First-principles data

Task: estimate the LDA result for CsBaSbBr6 (P312) (remark: doubtful: it relaxed to a cell whose proportions differ from the given one's by over 8%).
Answer: electron band mass 0.74 m_0

Task: estimate the PBEsol result for NaAuAl2Se4 (I-4).
Answer: electron band mass 0.14 m_0

Q: What does mBJ give for ordered Hg0.5Cd0.5S0.5Se0.5 (R3m, #160)?
A: The electron band mass is 0.13 m_0.

Q: What does r2SCAN give for BaSbO3 (R-3, #148)?
A: The electron band mass is 0.29 m_0.

Task: estimate the r2SCAN result for InCd2KSe4 (I-42m, #121).
Answer: electron band mass 0.14 m_0

Q: What does r2SCAN give for LiAgGa2Te4 (I-42m) (remark: doubtful)?
A: The electron band mass is 0.13 m_0.

Q: What does HISS give for SrNa2SiO4 (I-42m, #121)?
A: The electron band mass is 0.46 m_0.

Task: estimate the LDA result for Ca4H5F3 (P-43m).
Answer: electron band mass 1.39 m_0